Computed values

Calculations on the yttrium copper indium germanide Y2Cu4InGe3 (#115) with DFT-r2SCAN yield a calculated E_gap of 0.00 eV. With DFT-r2SCAN, we obtain for the Mo-Rh compound Mo3Rh5 (#38) a calculated E_gap of 0.00 eV. Calculations on NiAsTe4 (#10) with r²SCAN+rVV10 yield a calculated E_gap of 0.00 eV. With DFT-HSE06, we obtain for the calcium cobalt niobium oxide Ca2CoNb2O8 (#15) a calculated E_gap of 3.95 eV. With DFT-HSE06, we obtain for the rubidium potassium bromide RbKBr2 (#166) a calculated E_gap of 5.59 eV. Calculations on NH4Sb4F13 (#82) with DFT-HSE06 yield a calculated E_gap of 6.07 eV. With DFT-HSE06, we obtain for the francium terbium silver bromide Fr2TbAgBr6 (#225) (remark: 4f levels left out) a calculated E_gap of 4.52 eV. Calculations on C18H12Br2 (P21/c) with r²SCAN+rVV10 yield a calculated E_gap of 1.52 eV.